First-principles data

DD-r2SCAN predicts that vanadium substituting for Si paired with a Si vacancy in 4H-silicon carbide (Si(h) and Si(k) sites, total magnetization 2 μ_B (q = -1) and 1 μ_B (q = -2)) (remark: the spin is unsure; a lower electronic state was found; such barriers missed their lab check, and real ones can be far lower) has a Marcus capture barrier (electron capture at charge -1) of 0.24 eV.
HISS gives Ti on Hf's site next to interstitial Li in monoclinic HfO2 (P21/c) (net spin 0 μB at charge +1 and 1 μB at charge 0) (remark: such barriers missed their lab check, and real ones can be far lower) a Marcus capture barrier (electron capture at charge +1) of 0.72 eV.
r2SCAN predicts that Co_La in hexagonal lanthana (spin state with total moment 4 μB for defect charge 0 and 3 μB for defect charge -1) (remark: the host also self-traps holes; such barriers missed their lab check, and real ones can be far lower) has a Marcus capture barrier (hole capture at charge -1) of 0.12 eV.
HISS predicts that C on Si's site next to interstitial F in α-quartz SiO2 (P3221) (net spin 0 μB at charge +1 and 1 μB at charge 0) (remark: the same atoms are lower as another defect; a lower electronic state was found; it has rearranged away from the named sites; such barriers missed their lab check, and real ones can be far lower) has a Marcus capture barrier (electron capture at charge +1) of 0.02 eV and a Marcus capture barrier (hole capture at charge 0) of 0.06 eV.
r2SCAN predicts that Na_Ga in monoclinic gallium(III) oxide (at the Ga site with 6 O neighbors (average distance 2.00 Å), spin moment 1 μB in the +1 charge state and 0 μB in the 0 charge state) (remark: the spin is unsure; the host also self-traps holes; from an extrapolated curve; such barriers missed their lab check, and real ones can be far lower) has a Marcus capture barrier (hole capture at charge 0) of 0.07 eV.
r2SCAN predicts that Ge on Si's site next to Se on Si's site in diamond cubic Si (Fd-3m) (net spin 1 μB at charge +1 and 0 μB at charge 0) (remark: such barriers missed their lab check, and real ones can be far lower) has a Marcus capture barrier (electron capture at charge +1) of 0.45 eV.
r2SCAN gives Au_Al in sapphire (aluminum oxide) (spin state with total moment 1 μB for defect charge +1 and 2 μB for defect charge 0) (remark: the carrier changes its orbital on the way; such barriers missed their lab check, and real ones can be far lower) a Marcus capture barrier (hole capture at charge 0) of 0.07 eV.